Q: What does hybrid DFT (HSE06) give for Ga substituting for Mg in MgRb3H5 (I4/mcm) (1 out of 4)?
A: The calculated widest band gap in the vicinity of the Fermi level is 3.906 eV and the calculated occupied-unoccupied gap is 0.000 eV.

Task: estimate the PBEsol+SOC result for Pb substituting for Sb in CuEuSb (P6_3/mmc) (1 out of 8).
Answer: total spin magnetic moment of the cell 54.88 Bohr magnetons, largest on-site spin moment 6.502 Bohr magnetons and largest orbital moment magnitude on any atom 0.407 Bohr magnetons

Task: estimate the MACE-MPA-0 (machine-learned potential) result for LaYCu2O4 (P-3m1).
Answer: c44 20.37 GPa and Poisson's ratio ν_H in the Hill approximation 0.355

Task: estimate the DFT (PBEsol) result for Al2Ga4NP3As2 (Pm).
Answer: excess enthalpy over a mechanical mixture of Pm Ga6NP3As2 and Pm Al6NP3As2 4.575 meV per atom

Q: What does hybrid DFT (HSE06) give for a neutral vacant H site (site 2 of 2) in RbH4VO2F4 (C2/c) (24 atoms per supercell) (remark: doubtful)?
A: The calculated widest band gap in the vicinity of the Fermi level is 2.309 eV.

Q: What does r²SCAN+D3(BJ) give for a nanosheet of LaH2Cl (R-3m) (2 monolayers)?
A: The ionization potential is 6.47 eV.

Task: estimate the DFT (LDA) result for Ru3Ni2Al5 (P2/m).
Answer: average DOS within approximately ±0.4 eV of the Fermi level 0.314 states/eV per atom

Task: estimate the DFT (PBEsol) result for the (001) surface of Ga4YMg2 (C2/c) (film 11.5 angstroms in thickness).
Answer: vacuum work function 4.00 eV

Q: What does r²SCAN+D3(BJ)-ATM give for a neutral vacant Al site in AlTa3B8 (P6/mmm) (48 atoms per supercell)?
A: The average DOS within approximately ±0.4 eV of the Fermi level is 0.218 states/eV per atom.

Q: What does v2-sregTM give for MgAg14Al (Amm2) (remark: doubtful)?
A: The average DOS within approximately ±0.4 eV of the Fermi level is 0.308 states/eV per atom.

Q: What does r²SCAN+rVV10 give for La3RuIn (R3c)?
A: The average DOS within approximately ±0.4 eV of the Fermi level is 0.735 states/eV per atom.

Task: estimate the DFT (r2SCAN) result for La3NPSb (P2_1/m).
Answer: average volume per atom 30.8 Å³/atom

Task: estimate the BEEF-vdW result for Zn substituting for Mg (4-fold site) in β′-Mg9Si5 (1 out of 18).
Answer: average DOS within approximately ±0.4 eV of the Fermi level 0.113 states/eV per atom

Q: What does DFT (PBEsol) give for a neutral P-on-As antisite defect in ordered Ga0.25Al0.75P0.5As0.5 (Cmm2) (32 atoms per supercell, pure elements as reference)?
A: The formation energy E_f is -0.27 eV.

Q: What does HISS give for the (110) surface of AlV8Ge2 (C2/m) (film 7.9 angstroms in thickness)?
A: The average DOS within approximately ±0.2 eV of the Fermi level is 0.446 states/eV per atom.

Q: What does DFT (PBEsol) give for the (100) surface of Cs2Sb (Pnma) (film 16.0 angstroms in thickness)?
A: The calculated bandgap energy is 0.15 eV.

Task: estimate the SCAN result for Br substituting for O (4-fold site) in fergusonite yttrium orthoniobate (1 out of 16) (remark: doubtful: it includes the strain energy of another functional's geometry).
Answer: substitutional energy 5.40 eV

Q: What does vdW-DF-cx give for ordered Ba0.5Sr0.25Ca0.25TiO3 (I4mm) (remark: doubtful)?
A: The hole effective mass (harmonic mean over directions) is 1.307 m0.

Task: estimate the PET-OMat-S (machine-learned potential) result for Pd substituting for Ni in NiSeS (P2_13) (1 out of 8).
Answer: substitutional energy 0.11 eV

Task: estimate the DFT (r2SCAN) result for the (100) surface of TiCuGe (I4/mmm) (film 10.8 angstroms in thickness).
Answer: mean nearest-neighbour (NN) spacing 2.529 Å, film thickness measured between the outermost atomic centers 9.356 Å and shortest interatomic distance d_min 2.492 Å

Task: estimate the DFT (r2SCAN) result for a neutral Be vacancy (site 1 of 4) in Be4CdZn3Te8 (P3m1) (48-atom cell).
Answer: average outward displacement of the defect's nearest neighbors 0.086 Å and maximum displacement of a host atom from its unrelaxed position 0.208 Å

Task: estimate the DFT (r2SCAN) result for Pb substituting for Sb in Sr2Sb (I4/mmm) (1 out of 10).
Answer: total spin magnetic moment of the cell 1 Bohr magnetons and largest on-site spin moment 0.075 Bohr magnetons

Q: What does DFT (PBEsol) give for the (101) surface of Ca5Mg4Y (P4/mmm) (11.4 Å film)?
A: The average DOS within approximately ±0.2 eV of the Fermi level is 1.228 states/eV per atom.

Task: estimate the BLYP result for Zn4Pd2Ba3 (C2/m).
Answer: average DOS within approximately ±0.4 eV of the Fermi level 0.597 states/eV per atom

Task: estimate the hybrid DFT (HSE06) result for the (001) surface of NbSr2N3 (C2/c) (film 12.5 angstroms in thickness).
Answer: E_vac − E_CBM 1.78 eV

Q: What does DFT (LDA) give for the (11-20) surface of GaMo4GeC2 (P-6m2) (film 6.2 angstroms in thickness) (remark: doubtful: it includes the strain energy of another functional's geometry)?
A: The surface energy per unit area is 2.62 J/m².

Q: What does DFT (r2SCAN) give for a nanosheet of MnAsS4 (C2/m) (1-layer)?
A: The vacuum work function is 5.68 eV.

Task: estimate the DFT (LDA) result for ZnBa2 (I4/mmm) (remark: doubtful: it includes the strain energy of another functional's geometry).
Answer: ΔE_f 0.08 eV per atom

Task: estimate the MACE-MPA-0 (machine-learned potential) result for TiW2Mn (F-43m).
Answer: G_Hill 101.2 GPa, Hill-averaged Young's modulus 268.3 GPa, c11 419.8 GPa, c12 173.0 GPa, c44 88.69 GPa and Poisson's ratio ν_H in the Hill approximation 0.325

Q: What does optB88-vdW give for a neutral vacant Sn site (site 2 of 2) in Sn4PbMgSe6 (P2/m) (24 atoms per supercell, pure elements as reference)?
A: The formation energy E_f is 1.32 eV.

Q: What does DFT (r2SCAN) give for the (110) surface of ordered FeGa0.2Al0.8 (P4/mmm) (film 8.1 angstroms in thickness)?
A: The net magnetization is 1.21 Bohr magnetons per atom.

Q: What does DFT (r2SCAN) give for the (100) surface of Pt2CoFe (I4/mmm) (film 3.8 angstroms in thickness)?
A: The average DOS within approximately ±0.2 eV of the Fermi level is 0.591 states/eV per atom, the DOS spin polarization near E_F is -48.96 % and the largest on-site spin moment is 3.333 Bohr magnetons.